{"formula": "Ba₂SrIn", "sg": "#1", "case": "lanthanum dopant on a barium site (11-fold site), 1 of 16 replaced", "xc": "GGA-PBEsol", "energy of substitution [eV]": 0.3}
{"formula": "YNi₃Zn₂", "sg": "#65", "case": "neutral nickel vacancy (12-fold site), pure-element reservoirs, 36-atom supercell", "xc": "DFT-LDA", "remark": "doubtful: it includes the strain energy of another functional's geometry", "defect formation energy [eV]": 1.8}
{"formula": "PdPtGe (112̄0)", "sg": "#156", "case": "8.1-Å-thick slab", "xc": "HSE", "theoretical band-gap energy [eV]": 0.0}
{"formula": "Na2CuAs", "sg": "Cmcm", "xc": "optB86b-vdW+U", "theoretical widest band gap in the vicinity of the Fermi level [eV]": 1.004, "theoretical gap between the highest occupied and lowest unoccupied levels [eV]": 1.004}
{"formula": "stannite copper zinc tin selenide", "case": "platinum dopant on a tin site, 1 of 4 replaced", "xc": "GAM", "remark": "doubtful: it includes the strain energy of another functional's geometry", "energy of substitution [eV]": 1.8}
{"formula": "Ti₃Pd₄", "sg": "#148", "case": "cobalt dopant on a palladium site (8-fold site), 1 of 16 replaced", "xc": "vdW-DF3-opt1", "density of states within about 0.4 eV of the Fermi energy [states/eV per atom]": 1.084}
{"formula": "In₇P₄As₃", "sg": "#160", "case": "ruthenium dopant on an indium site (site 1 of 7), 1 of 21 replaced", "xc": "r²SCAN", "theoretical gap between the highest occupied and lowest unoccupied levels [eV]": 0.000}
{"formula": "In₃NP₂", "sg": "#8", "xc": "HSE", "theoretical gap between the highest occupied and lowest unoccupied levels [eV]": 0.142}
{"formula": "Ca₂Cu₃Ga", "sg": "#194", "case": "neutral calcium vacancy, pure-element reservoirs, 36-atom supercell", "xc": "MACE-MPA-0 (machine-learned potential)", "defect formation energy [eV]": 0.9}
{"formula": "Nb₆MnRh", "sg": "#200", "case": "neutral manganese antisite on the niobium site, pure-element reservoirs, 32-atom supercell", "xc": "r2SCAN+rVV10", "remark": "doubtful: the cells may be in different spin or electronic states, so their differences needn't come from the stated change", "defect formation energy [eV]": -1.2}
{"formula": "Ti₂CSn", "sg": "#12", "xc": "PET-MAD-S 1.6 (machine-learned potential)", "average volume per atom [Å³ per atom]": 15}
{"formula": "Mg2Sc6C", "sg": "Fm-3m", "case": "neutral N interstitial, 36-atom cell", "xc": "DFT-LDA", "remark": "doubtful: the average over energy may be far from the value at the Fermi level itself, and can even change the other way", "density of states within about 0.4 eV of the Fermi energy [states/eV per atom]": 1.163}
{"formula": "Ti₂Co₂NiSi₄ (112̄0)", "sg": "#164", "case": "5.7-Å-thick slab", "xc": "r²SCAN", "work function Φ [eV]": 4.3}
{"formula": "BaIrP", "sg": "#198", "case": "neutral xenon at an interstitial site, simulation box of 48 atoms", "xc": "r2SCAN+SOC", "density of states within about 0.4 eV of the Fermi energy [states/eV per atom]": 0.295}
{"formula": "BeHgZnS₃ (100)", "sg": "#44", "case": "3.7-Å-thick slab", "xc": "r²SCAN", "electron affinity [eV]": 3.4}
{"formula": "CaLa₂P", "sg": "#166", "xc": "PET-OMat-S (machine-learned potential)", "formation energy per atom [eV per atom]": -0.7}